First-principles data

According to LAK on r2SCAN geometries, an H atom (neighbours Zn at 1.72 Å (which has 4 O), Ga at 1.74 Å (4 O); nearest O at 2.67 and 2.70 Å) at an O vacancy holding one H (charge -1; as H on metal; the missing O was bonded to 2 Ga and 1 Zn; nearest metals Ga at 1.9 Å, Zn at 2.1 Å, Ga at 2.7 Å, Ga at 3.1 Å and Zn at 3.4 Å) in am-InGaZnO<sub>4</sub> (remark: such values missed their lab check, which had only other elements; a learned potential made the glass; it may ionize in a larger cell; metals trap two of the electrons, and in HSE06 such forms are almost never as stable as charge +1) has a C_Q(²H) of 0.081 MHz and an electric-field-gradient (EFG) asymmetry η of 0.04.